- LiAgSe (lithium silver selenide) (Cmme, #67): GGA-PBEsol bulk modulus 35 GPa
- CrTiSi3C5 (P3m1, #156): OFR2 max. atomic spin moment ms 2.036 Bohr magnetons
- Cu3N (Pm-3m), +1.5% uniaxial strain along [111]: HSE06 calculated Eg (direct) 1.658 eV, total energy per atom referenced to zero strain 0.618 meV per atom, tension-positive uniaxial stress 0.959 GPa; vs measured: Cu3N (Pm-3m): smallest direct gap = 1.9 eV (direct Tauc gap, N-rich film sputtered in N2+Ar at 5.0 Pa, surface oxidised, transmission)
- ZrTi2CuO (zirconium titanium copper oxide) (I4/mcm, #140), constrained to the ZrTi2PdO lattice: r²SCAN phonon-limited in-plane resistivity ρab at 300 K 120.0 μΩ·cm, phonon contribution to the c-axis resistivity at 300 K 77.34 μΩ·cm, EPC constant λ 0.604, electron mean free path (EMFP) at 300 K 1.649 nm
- LaSb2B2N (I4/mmm, #139): PET-OMAD-S (machine-learned potential) atomic volume 18.3 A^3/atom
- Ba3CaTe4 (barium calcium telluride) (Cmmm, #65): PET-OMAD-S (machine-learned potential) (remark: without LO-TO splitting) ω_max(Γ) 151 1/cm
- LaGeNO2 (Imma): BLYP electron effective mass 0.99 m_e
- NiAs-type MgSe: LDA calculated Eg (direct) 2.477 eV; vs measured: MgSe (zincblende, F-43m): band gap = 4.0 eV
- MgLi2SiTe4 (I-42m), -2% uniaxial strain along [100]: GGA-PBEsol softest optical mode frequency at q = 0 (negative if unstable) 40.90 1/cm, mean electronic dielectric constant ε∞ 6.501, long-wavelength refractive index n∞ averaged over polarisation directions 2.550
- Pt2SSe (P-4m2, #115), -1% strain applied along the [110] axis: HSE06 mean transverse normal strain 0.419 %
- Ca-Cu-Ag compound Ca10CuAg (I4/mmm, #139): r²SCAN atomic volume 36.1 A^3/atom
- Zr-Au-Al compound ZrAuAl (F-43m, #216): HSE06 calculated electronic band gap 0.90 eV
- Ta-V-Ti-Ga compound TaVTi4Ga2 (I4/mmm, #139), ε_biax = +2% in the (001) plane: HSE06 calculated electronic band gap 0.00 eV
- Cs2LiAlH6 (cesium lithium aluminum hydride) (P-3m1, #164): r²SCAN (remark: doubtful) hole eff. mass (directional harmonic avg.) 1.187 m_e
- CsAgSi2 (cesium silver silicide) (P42/mmc, #131): vdW-DF2 electron effective mass 0.32 m_e
- AuSH (P-1): RPA@r2SCAN E_f -0.01 eV/atom